First-principles data

Hf$_2$ZnN, (11-20)-cut slab, ~10 Å thick, indexed on the ordered crystal's axes by hybrid DFT (HSE06) → density of states N(E) averaged over approximately E$_F$ ± 0.2 eV 0.360 states/eV per atom
IrRh$_3$ (100) surface (space group I4/mmm), 5.7-Å-thick slab by hybrid DFT (HSE06) (remark: doubtful: it includes the strain energy of another functional's geometry) → surface energy γ 2.8 J/m²
SrNiGa$_3$ (space group I4mm) by PET-OMat-S (machine-learned potential) → compression modulus 61 GPa
ZrPt5Sb (space group P4/mmm) by hybrid DFT (HSE06) → density of states N(E) averaged over approximately E$_F$ ± 0.4 eV 0.354 states/eV per atom
CsYHgSe$_3$ (110) surface (space group Cmcm), 8.1-Å-thick slab by hybrid DFT (HSE06) → electron affinity (EA) 2.6 eV
IrAg$_2$Zn$_8$ (010) surface (space group Immm), 10.1-Å-thick slab by OFR2 (remark: doubtful) → density of states N(E) averaged over approximately E$_F$ ± 0.2 eV 0.313 states/eV per atom
TaNb$_5$C$_3$ (space group R3), neutral Ta-site vacancy, calculated in a cell of 36 atoms by hybrid DFT (HSE06) → density of states N(E) averaged over approximately E$_F$ ± 0.4 eV 0.365 states/eV per atom
CaTi2O4 (space group Cmcm), Zr substituting for Ti, 1 in 12 by hybrid DFT (HSE06) → density of states N(E) averaged over approximately E$_F$ ± 0.4 eV 0.219 states/eV per atom
PbSnS2 (space group Pmmn), (100) surface, 4.1 Å film by hybrid DFT (HSE06) → computed band gap 2.2 eV; vs experiment: bulk PbSnS2 (Pnma): optical gap 1.05 eV
In$_3$Ga$_2$P$_5$ (100) surface (space group I-4m2), 6.0-Å-thick slab by sX-LDA → computed E$_g$ (direct) 1.150 eV
Y$_4$Pd$_2$Ag (space group R-3m) by HISS → density of states N(E) averaged over approximately E$_F$ ± 0.2 eV 0.555 states/eV per atom
VNi$_5$In (space group P4/mmm), neutral Ni-site vacancy (12-fold site), 28-atom supercell, elemental reference states by hybrid DFT (HSE06) (remark: doubtful: it includes the strain energy of another functional's geometry) → defect formation enthalpy ΔH$_f$ 1.8 eV